Calculated properties

PBEsol run on Sr₂CaWN₄ (strontium calcium tungsten nitride) in No. 31, neutral N vacancy (V_N) (site 1 of 3), 32-atom host supercell, chemical potentials taken from the elemental phases finished: formation enthalpy = 3.2 eV
HSE06 run on WMoCr intermetallic in No. 156, (112̄0) surface plane, thickness t = 8.6 Å (remark: doubtful: it includes the strain energy of another functional's geometry) finished: surface energy γ = 3.6 J m-2